Simulation summary

Ga3AlP2As2 (Fmm2, No. 42) by PBEsol => energy difference ΔE with respect to the Pmm2 ordered configuration 0.670 meV/atom
ordered W0.5Mo1.5N (P-4m2, No. 115), ordered P-4m2 structure with 50% unlike-atom pairs by PET-OMAD-S (machine-learned potential) => energy difference ΔE with respect to the Pmm2 ordered configuration 0.724 meV/atom
Sc2InGaN4 (Fmmm, No. 69) by LDA => energy difference ΔE with respect to the Pmm2 ordered configuration 6.360 meV/atom
ordered GaP0.25As0.75 (Fmm2, No. 42) by PBEsol => energy difference ΔE with respect to the Pmm2 ordered configuration -0.972 meV/atom
ordered W0.5Mo0.5O3 (Cmcm, No. 63), ordered Cmcm structure with 67% unlike-atom pairs by r2SCAN (remark: doubtful: it includes the strain energy of another functional's geometry) => energy difference ΔE with respect to the Pmm2 ordered configuration 1.876 meV/atom
YSc2AlN4 (Pmmm) by WC (remark: doubtful: it includes the strain energy of another functional's geometry) => energy difference ΔE with respect to the Pmm2 ordered configuration -52.54 meV/atom
In4P2AsSb (P-4m2, No. 115) by PBE => energy difference ΔE with respect to the Pmm2 ordered configuration 2.344 meV/atom
InGaAsSb (I-4m2, No. 119) by optB88-vdW (remark: doubtful: it includes the strain energy of another functional's geometry) => energy difference ΔE with respect to the Pmm2 ordered configuration 3.755 meV/atom